Cl substituting for Al at the Σ3 (112)[1-10] symmetric tilt grain boundary in CsCl-type NiAl, solute concentration per unit boundary area: 1.24 nm⁻²
functional: RPBE
remark: not checked against measurements
segregation energy from the same sort of site in bulk NiAl (negative if bound) (most stable site): -0.65 eV